Computed values

crystal; space group; case; theory; remark; result
ordered MoS₁.₂₅Se₀.₇₅; No. 156; v_{Se}⁰ (site 3 of 3), 36-atom supercell, referenced to the pure elements; PET-OMat-S (machine-learned potential); doubtful: it includes the strain energy of another functional's geometry; ΔE_f 2.35 eV
NaCdSb; No. 62; v_{Na}⁰, supercell of 24 atoms; DFT (r2SCAN); -; "average outward movement of the atoms coordinating the defect site -0.032 Å; maximum host-atom displacement 0.104 Å"